PBEsol + SOC predicts that InSbSn (No. 156) has a median phonon energy weighted by contribution to the resistivity at 77 K of 6.5 meV. PBEsol + SOC gives Hf2Pd (I4/mmm) a median phonon energy weighted by contribution to the resistivity at 77 K of 11 meV. r²SCAN gives Ge<sub>7</sub>Nb<sub>10</sub> (No. 162) a median phonon energy weighted by contribution to the resistivity at 77 K of 14 meV. r²SCAN predicts that AuHf (No. 129) has a median phonon energy weighted by contribution to the resistivity at 77 K of 10 meV. PBEsol + SOC predicts that CuIr<sub>2</sub>Y<sub>2</sub> (No. 71) has a median phonon energy weighted by contribution to the resistivity at 77 K of 11 meV. PBEsol predicts that Zr7P4 (C2/m) has a median phonon energy weighted by contribution to the resistivity at 77 K of 16 meV. r²SCAN predicts that As<sub>3</sub>Sn<sub>4</sub> (No. 166) has a median phonon energy weighted by contribution to the resistivity at 77 K of 10 meV. r²SCAN predicts that ErP (Fm-3m) has a median phonon energy weighted by contribution to the resistivity at 77 K of 30 meV. r²SCAN predicts that PdScY (No. 62) has a median phonon energy weighted by contribution to the resistivity at 77 K of 9.7 meV. r²SCAN gives In<sub>2</sub>Ir<sub>3</sub>Ti<sub>2</sub> (No. 166) a median phonon energy weighted by contribution to the resistivity at 77 K of 12 meV. r²SCAN gives AgCu<sub>3</sub> (No. 51) a median phonon energy weighted by contribution to the resistivity at 77 K of 13 meV. r²SCAN predicts that NbCu2 (P6/mmm) has a median phonon energy weighted by contribution to the resistivity at 77 K of 19 meV. r²SCAN gives SSc<sub>2</sub>Si (No. 63) a median phonon energy weighted by contribution to the resistivity at 77 K of 20 meV. r²SCAN gives PdSi<sub>2</sub>Y<sub>3</sub>Zn<sub>3</sub> (No. 189) a median phonon energy weighted by contribution to the resistivity at 77 K of 13 meV. PBEsol + SOC predicts that LaRh<sub>2</sub>Sn<sub>2</sub> (No. 129) has a median phonon energy weighted by contribution to the resistivity at 77 K of 7.3 meV. PBEsol predicts that Ca<sub>4</sub>Pd<sub>4</sub>Si<sub>3</sub> (No. 15) has a median phonon energy weighted by contribution to the resistivity at 77 K of 12 meV. r²SCAN gives HfRh4Zn2Al (P4/mmm) a median phonon energy weighted by contribution to the resistivity at 77 K of 16 meV. r²SCAN gives CaMg2 (P63/mmc) a median phonon energy weighted by contribution to the resistivity at 77 K of 17 meV. r²SCAN gives Y2VRu3 (P63/mmc) a median phonon energy weighted by contribution to the resistivity at 77 K of 12 meV. r²SCAN predicts that MoAlB MAB phase (Cmcm) has a median phonon energy weighted by contribution to the resistivity at 77 K of 21 meV. r²SCAN predicts that AsDyPt (No. 194) has a median phonon energy weighted by contribution to the resistivity at 77 K of 8.5 meV. PBEsol + SOC gives Ba<sub>2</sub>Sb (No. 139) a median phonon energy weighted by contribution to the resistivity at 77 K of 5.6 meV. r²SCAN predicts that La3NiPt2In3 (P-62m) has a median phonon energy weighted by contribution to the resistivity at 77 K of 9.6 meV. r²SCAN gives Mo<sub>3</sub>Sb<sub>7</sub> (molybdenum antimonide) (No. 229) a median phonon energy weighted by contribution to the resistivity at 77 K of 10 meV.